Within r2SCAN, Ca2Pt4Ge3Sb (P-4m2) is found to have a resistivity times mean free path along worst axis of 79.4 ×10⁻¹⁶ Ω m².

Within r²SCAN+rVV10, rhombohedral La4Y3MgTe8 (R-3m) is found to have a resistivity times mean free path along worst axis of 21.5 ×10⁻¹⁶ Ω m².